First-principles data

r²SCAN run on Fe2Ni2Ir (No. 12) finished: site moments (Fe) = 3.12 μB, site moments (Ni) = 0.80 μB, site moments (Ir) = 0.74 μB
r2SCAN shifted to the HSE06 gap run on Rb2MgBe2Se4 (No. 12) finished: refractive index at 589 nm (nearly perpendicular to the ab plane) = 2.20, refractive index at 589 nm (along b) = 2.25, refractive index at 589 nm (at 3° from a) = 2.26
r2SCAN+U run on Mg2NiO3 (No. 164) finished: net moment = 0.33 μB per atom
r2SCAN+SOC run on CaHgAl2Br8 (No. 148) finished: valence spin splitting = 0.00 meV, valence spin splitting coefficient α = 0.00 eV Å, conduction spin splitting = 0.00 meV, conduction spin splitting coefficient α = 0.00 eV Å
r2SCAN+U run on Na2CoTeO6 (No. 9) finished: electrons per atom (filled shells, O 2p) = 5.0, band centre from the valence band top (filled shells, O 2p) = -2.30 eV
r²SCAN run on PbS2 (I4/mcm) finished: gap slope with pressure = -58.3 meV/GPa, computed gap slope with log volume = 3.35 eV, computed least direct gap slope with log volume = 0.16 eV, hydrostatic bulk modulus = 57.4 GPa
r²SCAN run on MgNi4Zn3 (P4/mmm) finished: resistivity times mean free path along worst axis = 16.7 ×10⁻¹⁶ Ω m²
r²SCAN run on AmTiO3Cl (No. 12) finished: field gradient Vzz (Ti) = 4.21 ×10²¹ V/m², field gradient's asymmetry (Ti) = 0.31, quadrupole coupling size (Ti) = 25.2 MHz, highest NQR line (Ti) = 5.34 MHz, field gradient Vzz (Cl) = 2.72 ×10²¹ V/m², field gradient's asymmetry (Cl) = 0.46
r2SCAN+rVV10 run on K4ScNp3Se8 (R-3m) finished: site moments (Sc) = 0.05 μB, site moments (Np) = 3.73 μB
r2SCAN+rVV10 run on Ba2IrAuN (No. 123) finished: bulk modulus = 75 GPa
r²SCAN run on Co2FeRhSe6 (No. 146) finished: electrons per atom (filled shells, Se 4p) = 4.4, band centre from the Fermi level (filled shells, Se 4p) = -3.97 eV
r2SCAN+rVV10 run on AgHg2GaSe4 (I-42m) finished: absorption of a small sphere in water (400 to 700 nm) = 9.5 μm²/μm³, absorption of a small sphere in water (700 to 1350 nm) = 2.2 μm²/μm³
r2SCAN+U run on PbMnNpO5 (No. 2) finished: electrons per atom (filled shells, Np 6d) = 1.7, band centre from the valence band top (filled shells, Np 6d) = -4.15 eV, electrons per atom (filled shells, Np 5f) = 3.6, band centre from the valence band top (filled shells, Np 5f) = -2.07 eV, electrons per atom (filled shells, O 2p) = 4.7, band centre from the valence band top (filled shells, O 2p) = -3.01 eV
r²SCAN run on Sc2O (No. 164) finished: bulk modulus = 112 GPa
r²SCAN run on Yb4Ge3Si (Pmm2) finished: unscreened plasma energy of free electrons = 2.72 eV, least unscreened plasma energy over polarisations = 2.29 eV, lowest plasmon = 14.05 eV, sunlight absorbed by an opaque piece = 56 %, daylight through a 10 nm film = 39 %, width of hyperbolic range = 0.00 eV
r²SCAN run on SrLa2Au6 (No. 191) finished: interband ε2 (0.5 eV) = 48, interband ε2 (0.75 eV) = 35, interband ε2 (1 eV) = 24, interband ε2 (1.25 eV) = 19, interband ε2 (1.5 eV) = 17, interband ε2 (2 eV) = 8.6